Simulation summary

| Formula | Space group | System | Functional | Remark | Result | experiment |
|---|---|---|---|---|---|---|
| tetragonal perovskite KNbO$_3$ | - | neutral O-site vacancy (next to 1 Nb), 30-atom host supercell | DFT (r2SCAN) | doubtful: the cells may differ in a second way, such as a distortion that only some of them made, so their differences needn't come from the stated change | largest displacement of a host atom 0.273 Å | - |
| AlB3N4 | Cm | Si substituting for N (site 5 of 8), 6.25% Si | DFT (PBE) | doubtful | total magnetic moment per cell 0.124 μ_B; largest local magnetic moment (spin contribution) 0.024 μ_B | - |
| ordered Si$_{0.5}$Ge$_{0.5}$ | P6$_3$mc | Sb dopant on a Ge site (site 1 of 2), on 1 of 16 sublattice sites | DFT (PBEsol) | - | energy of substitution 0.85 eV | - |
| ordered Ge$_{0.5}$Si$_{0.5}$O$_2$(100) surface | P$\bar{4}$2$_1$m | d$_{slab}$ = 4.4 Å | DFT (PBE) | - | ionization energy 7.86 eV | - |
| ordered GeS$_{0.5}$Se$_{0.5}$ | - | neutral Se-on-Ge antisite (next to 1 S and 2 Se) in a sheet, 32-atom host supercell | DFT (PBEsol) | - | E$_{vac}$ − E$_F$ 4.16 eV | - |
| PtPdSe$_3$S | P2$_1$ | - | rev-vdW-DF2 | - | cell volume per atom 21.7 A^3/atom | - |
| LiFeAs | - | (100) film, about 8 Å thick, with Ag for the outermost Li | DFT-LDA | - | density of states N(E) averaged over approximately E$_F$ ± 0.2 eV 0.770 states/eV per atom; spin polarisation near the Fermi level -42.65 %; largest local magnetic moment (spin contribution) 2.106 μ_B | - |
| AlBN$_2$(11$\bar{2}$0) surface | R3m | d$_{slab}$ = 5.7 Å | HSE06@PBE | - | ionization energy 6.20 eV | - |
| marcasite-type RuTe2 | Pnnm | (100) surface, 13.4 Å film | DFT (PBEsol) | - | E$_{vac}$ − E$_F$ 4.55 eV | - |
| rock-salt PbS(001) surface | - | d$_{slab}$ = 8.9 Å | DFT (PBE) | - | theoretical band gap 0.93 eV | bulk PbS (Fm-3m): band gap = 0.4 eV (bulk) |
| SnPt$_2$Se$_6$ | C2/m | nanosheet, thickness 1 layer | DFT-LDA | - | conduction band minimum below the vacuum level 4.62 eV | - |
| CaCl$_2$ | Fm$\bar{3}$m | neutral Cl-site vacancy, supercell of 24 atoms, under chlorine-rich conditions | DFT (r2SCAN) | - | E$_f$ 4.67 eV | - |
| InS | P6$_3$/mmc | nanosheet, 2L | PBE+D3(BJ) | - | theoretical smallest direct gap 1.479 eV | bulk InS (β, orthorhombic): smallest direct gap = 2.58 eV |
| SiC$_3$O$_8$ | C2 | - | DFT (PBEsol) | - | avg. distance from Si to its 4 NNs 1.631 Å; avg. distance from C to its 4 NNs 1.397 Å | - |
| Hf$_2$TiNiSi$_4$ | Pm | - | DFT (r2SCAN) | - | mass density 7.647 g cm⁻³; avg. NN distance r$_{NN}$ 2.431 Å; cell parameter a 5.036 Å; b-axis length 3.699 Å; lattice parameter c 6.826 Å; lattice angle β of the conventional cell 100.4 ° | - |
| BiSbSeTe$_2$ | R3m | nanosheet, 2L | DFT-LDA | - | cleavage energy 0.30 J/m² | - |